Calculated properties

We ran PBEsol on HSE06 geometries on the Ti-F pair (Ti$_{\mathrm{Mg}}$–F$_{\mathrm{O}}$) in B1 MgO (charge 0, spin 3/2, about Cs symmetry, nucleus: Mg with 5 O at 2.03 to 2.13 Å, 2.93 Å from the atom with the most spin, mean of 2 alike) and found that its ²⁵Mg NQCC is 4.93 MHz and its ∫(ρ↑ − ρ↓) dV over the atom's Voronoi cell is 0.083 electrons. When Al on Ga's site next to Mg on Ga's site in beta-Ga2O3 (C2/m) (charge +1, spin 1, on the Ga site with 6 O at a mean 2.00 Å and the Ga site with 6 O at a mean 2.00 Å, about C1 symmetry, nucleus: Mg with 6 O at 1.96 to 2.16 Å, part of the defect, 2.14 Å from the atom with the most spin) is calculated with HSE06, the ²⁵Mg NQCC is -10.4 MHz, the η is 0.71, the ∫(ρ↑ − ρ↓) dV over the atom's Voronoi cell is -0.007 electrons, the l = 0 projected spin population in the atom's PAW sphere is -0.002 electrons, the p-projected spin magnetization within the atom's PAW sphere is -0.002 electrons and the d-projected spin magnetization within the atom's PAW sphere is -0.001 electrons.